DFT results

Rb₂H₂S (#139) by DFT-PBEsol => formation enthalpy -0.64 eV/atom